Simulation summary

Task: estimate the LAK with a full core hole on r2SCAN geometries result for an O atom (neighbours Zn at 1.85 Å (which has 3 O), Ga at 1.92 Å (4 O), Zn at 2.14 Å (4 O), In at 2.41 Å (6 O); 1.92 Å from the defect) at an O vacancy (charge +2; the missing O was bonded to 1 Ga and 2 Zn; nearest metals Zn at 2.0 Å, Zn at 2.0 Å, Ga at 2.6 Å, Ga at 2.9 Å and In at 3.7 Å) in amorphous InGaZnO4 (a-InGaZnO4) (1 eV line broadening, absolute energy scale set by the measured peak of ZnO) (remark: such values missed their lab check; a learned potential made the glass; includes a lasting rearrangement of the glass).
Answer: onset of the O K-edge absorption (where the cross-section reaches 0.25 Mb) 531.71 eV, centroid of the O K-edge absorption (over 528 to 548 eV) 538.71 eV, peak energy of the O K-edge absorption (1st of 3 peaks) 533.1 eV, peak energy of the O K-edge absorption (2nd of 3 peaks) 537.7 eV and peak energy of the O K-edge absorption (3rd of 3 peaks) 543.2 eV